Computed values

According to Slack's formula on r2SCAN's elastic constants, Ag2O3 [Fdd2] has a lattice thermal conductivity at 300 K by Slack's formula of 2.7 W/(m K).
According to Slack's formula on r2SCAN's elastic constants, BeSnAsP [#9] has a lattice thermal conductivity at 300 K by Slack's formula of 14.2 W/(m K).
At the Slack's formula on r2SCAN's elastic constants level, ScGa(BO3)2 [#148] shows a lattice thermal conductivity at 300 K by Slack's formula of 18.1 W/(m K).
According to Slack's formula on r2SCAN's elastic constants, wolframite-type scandium orthoniobate [#13] has a lattice thermal conductivity at 300 K by Slack's formula of 6.4 W/(m K).
At the Slack's formula on r2SCAN's elastic constants level, ZnSb4O9 [P2/c] shows a lattice thermal conductivity at 300 K by Slack's formula of 1.9 W/(m K).
At the Slack's formula on r2SCAN's elastic constants level, BaSr2(PO4)2 [#166] shows a lattice thermal conductivity at 300 K by Slack's formula of 4.45 W/(m K).
According to Slack's formula on r2SCAN's elastic constants, rutile magnesium difluoride [#136] has a lattice thermal conductivity at 300 K by Slack's formula of 12.6 W/(m K). When it is measured, the thermal conductivity is 14.6 W/(m K) (Kodak Irtran 1).
At the Slack's formula on r2SCAN's elastic constants level, LiTaO2 [#194] shows a lattice thermal conductivity at 300 K by Slack's formula of 24.06 W/(m K).